cubic InMo4S8 (space group F-43m) / HSE06 hybrid DFT / calculated least direct gap: 1.11 eV